{"compound": "amorphous HfO2 with 6.7 OH per nm²", "system": "reaction O-H* + O-Hf(NMe2)3* → (O)2Hf(NMe2)2* + HNMe2 (later ligand exchange; following O-H* + Hf(NMe2)4 → O-Hf(NMe2)3* + HNMe2; the grafted Hf is bonded to one O and one OH of the surface), 1.19 nm² cell", "method": "HSE06-D3(BJ)//r²SCAN+rVV10", "remark": "r2SCAN+rVV10 missed its lab check on barriers; one patch of a glass that a learned potential made", "activation energy Ea [eV]": 0.01, "reverse reaction barrier relative to the adsorbed product state [eV]": 0.75, "overall energy barrier including desorption (largest rise from any state to a later one) [eV]": 0.59}
{"compound": "β-Si3N4(0001) surface with 6.0 NH2/nm² and 6.0 NH/nm²", "system": "reaction N-H* + SiMe3(NHSiMe3) → N-SiMe2(NHSiMe3)* + CH4 (first ligand exchange), in-plane supercell area of 1.50 nm²", "method": "rev-vdW-DF2//r²SCAN+rVV10", "remark": "r2SCAN+rVV10 missed its lab check on barriers", "energy barrier relative to the adsorbed reactants [eV]": 2.31, "relative energy of the TS (separated reactants = 0) [eV]": 1.76, "reverse barrier height measured from the adsorbed product state [eV]": 3.15, "overall energy barrier including desorption (largest rise from any state to a subsequent one) [eV]": 2.31}
{"compound": "α-AlF3 (01-12) surface with one additional AlF3 unit on it", "system": "ligand transfer F* + AlCl(CH3)2 → CH3* + AlFCl(CH3), which hands CH3 to the added Al atom (originally bonded to 5 F), surface area of 1.92 nm² per cell", "method": "RPBE//r²SCAN+rVV10", "remark": "r2SCAN+rVV10 missed its lab check on barriers; a higher saddle may lie on the way; the barrier may be largely the molecule's release from another site", "activation barrier relative to the adsorbed state [eV]": 1.35, "transition-state energy vs. reactants at infinite separation [eV]": 0.32, "activation energy of the reverse reaction, measured from the adsorbed products [eV]": 0.36, "overall barrier including desorption (largest rise from any state to a later one) [eV]": 1.35}
{"compound": "bare W(110)", "system": "reaction SiMe3(NEt2) → C7H18NSi* + H* (by C-H scission; SiMe3(NEt2) = (diethylamino)trimethylsilane), 1.13 nm² cell", "method": "rev-vdW-DF2//r²SCAN+rVV10", "remark": "r2SCAN+rVV10 missed its lab check on barriers", "activation energy from the adsorbed state [eV]": 0.42, "ETS − E(separated reactants) [eV]": -0.49}